First-principles data

formula & theory & shortest interatomic distance to Cu at the equilibrium adsorption site (lowest in energy) [Å] & vertical distance above the outermost atom of the clean surface, at the minimum-energy site [Å] & Bader charge in the ground-state adsorption site [e] & Hirshfeld spin moment (absolute value) of the adsorbed atom at its global-minimum adsorption site [Bohr magnetons] & relative energy of the hcp site with respect to the fcc site [eV] \\
\hline
a single Mn adatom on Cu(111) under 3% of biaxial tension & r2SCAN+rVV10 & 2.47 & 1.94 & 0.55 & 4.87 & 0.001 \\